First-principles data

crystal, theory, d(Mn–Cl) of the new bond in the first product [Å], Mayer bond order of the first product's new manganese–chlorine bond, Hirshfeld charge of Mn in the first product [e], length of the newly formed Al–C bond in the second product [Å], Mayer's bond order for the new aluminum-carbon bond in the second-listed product, Hirshfeld charge on Al in the second product [e]
gas-phase ligand exchange MnCp2 + AlCl3 → MnCpCl + AlCpCl2, ωB97X-D3(BJ), 2.21, 0.99, 0.42, 2.19, 2.18, 0.46